First-principles data

Crystal & Space group & Case & Theory & Average Mössbauer isomer shift (IS) referenced to iridium metal [mm/s] \\
\hline
NiIr5 & Cm & 193Ir Mössbauer spectrum & DFT (r2SCAN) & 0.16 \\
Fe3Rh2Ir4 & C2/m & 193Ir Mössbauer spectrum & DFT (r2SCAN) & 0.59 \\
Cr6NiIr5 & Immm & 193Ir Mössbauer spectrum & DFT (r2SCAN) & 1.23 \\
GaIrNb & P$\bar{6}$2m, No. 189 & 193Ir Mössbauer resonance & DFT (r2SCAN) & 0.50 \\
Ir$_7$Hf$_3$Si$_4$ & C2/m, No. 12 & 193Ir Mössbauer resonance & DFT (r2SCAN) & 0.13 \\
Co7Ir3 & Amm2 & 193Ir Mössbauer spectrum & DFT (r2SCAN) & 0.57 \\
Ir$_3$CoY$_2$P$_4$ & P$\bar{4}$m2, No. 115 & 193Ir Mössbauer resonance & DFT (r2SCAN) & 0.45 \\
Ga$_3$Ir$_4$NiLa$_2$ & P$\bar{4}$m2, No. 115 & 193Ir Mössbauer resonance & DFT (r2SCAN) & 0.55 \\
ZnIr$_4$Sr$_2$Ge$_3$ & P$\bar{4}$m2, No. 115 & 193Ir Mössbauer resonance & DFT (r2SCAN) & 0.19 \\
Ga$_4$AgIr$_3$Sr$_2$ & P$\bar{4}$m2, No. 115 & 193Ir Mössbauer resonance & DFT (r2SCAN) & 0.78 \\
Ir$_4$NbCa$_2$Ge$_3$ & P$\bar{4}$m2, No. 115 & 193Ir Mössbauer resonance & DFT (r2SCAN) & 0.44 \\
ordered Hf$_{0.75}$Ti$_{0.25}$Ir$_3$ & P4/mmm, No. 123 & 193Ir Mössbauer resonance & DFT (r2SCAN) & 0.59 \\